DFT results

Calculations on F on O's site next to Y on Ge's site in alpha-quartz GeO2 (P3121) (charge 0) with r2SCAN (remark: such values missed their lab check) yield an initial-state ΔE_B(Ge 2p), defective minus perfect crystal, for a single atom 4.0 Å from the defect centre (lower signed value of 2 site types there) of -0.59 eV, an initial-state Ge 2p core-level binding energy shift relative to the pristine crystal for an atom 4.0 Å from the defect center (higher value of 2 inequivalent site types at that distance) of 0.27 eV, an initial-state Ge 2p core-level binding energy shift relative to the pristine crystal for an atom 4.2 Å from the defect center of -0.53 eV and an initial-state O 1s core-level binding energy shift relative to the pristine crystal for an atom 4.3 Å from the defect center of 0.19 eV.